RPBE on r²SCAN geometries predicts that the recoil ejection of HfBr from the surface of a-HfO2 with each replaced O exchanged for 2 Br, 2.5 per nm², starting from the bare surface (outward-normal kick to the whole HfBr group incl. shared ligands, 3 Hf-O, 3 Hf-Br and 1 Br-Hf bonds to the surface, Hf 1.62 Å below the highest atom, 1.19 nm² cell, 0 K) (remark: not checked against measurements; a learned potential made the glass) has a frozen-fragment dissociation energy for loss of neutral HfBr of 15.83 eV.